First-principles data

crystal, symmetry, case, theory, remark, A_iso(¹H) [MHz], axial component b of the ¹H hyperfine tensor (with A∥ = a + 2b) [MHz], spin-up minus spin-down electron count in the atom's Voronoi cell [electrons]
θ-Al2O3, C2/m, "vacancy of O next to interstitial H, charge 0, spin 1/2, on the O site with 3 Al at a mean 1.79 Å, about Cs symmetry, nucleus: H with 3 Al at 1.72 to 1.93 Å, part of the defect, 1.91 Å from the atom with the most spin", DD-PBE0 on HSE06 geometries, this charge is never the stable one, 141, 18.6, 0.194